Calculated properties

Q: What does r²SCAN+U give for ScTi<sub>3</sub>O<sub>6</sub> (space group P1)?
A: The calculated density is 4.28 g/cc and the decomposition energy (negative if stable) is 17 meV/atom.